Calculated properties

Task: estimate the DFT (r2SCAN) result for a Zn atom (with a share of the trapped electrons; neighbours O at 1.85 and 2.05 Å; nearest metal In at 2.53 Å; 2.18 Å from the defect) at an O vacancy (charge 0; the missing O was bonded to 1 In and 2 Zn; nearest metals In at 2.0 Å, Zn at 2.2 Å, Zn at 2.6 Å, Ga at 3.1 Å and Ga at 3.3 Å) in InGaZnO₄ (amorphous, low density, 4.75 g/cm³) (remark: not checked against measurements; a learned potential made the glass; includes a lasting rearrangement of the glass; with the core hole its sign may differ).
Answer: initial-state Zn 1s core-level shift (CLS) from the mean Zn binding energy in the defect-free film 0.85 eV and initial-state Zn 1s core-level binding energy shift relative to the same atom in the defect-free structure 0.78 eV